Simulation summary

DD-PBE0 on HSE06 geometries gives the aluminum-chlorine pair (AlSi–ClC) in 4H-CSi (4H polytype, charge +1, spin 1/2, on the hexagonal site of C and the hexagonal site of Si, about Cs symmetry, nucleus: Si with 4 C at 1.89 to 1.91 Å and 1 Si at 2.64 Å, 2.64 Å from the atom with the most spin) (remark: rough, as it's sensitive to the k-mesh; the isotropic part lacks core polarization) a ²⁹Si isotropic hf coupling (A$_{xx}$ + A$_{yy}$ + A$_{zz}$)/3 of 0.14 MHz and an anisotropic ²⁹Si hyperfine constant b (A∥ = a + 2b) of -1.39 MHz. hybrid DFT (HSE06) predicts that As on Si's site next to Se on Si's site in diamond cubic Si (space group Fd-3m) (charge 0, spin 1/2, about C3v symmetry, nucleus: Si with 3 Si at 2.33 to 2.34 Å and 1 Se at 2.41 Å, with the most spin, mean of 3 alike) (remark: probably depends on the cell's size; the isotropic part lacks core polarization) has a ²⁹Si isotropic hf coupling (A$_{xx}$ + A$_{yy}$ + A$_{zz}$)/3 of -27.6 MHz and an anisotropic ²⁹Si hyperfine constant b (A∥ = a + 2b) of -11.5 MHz.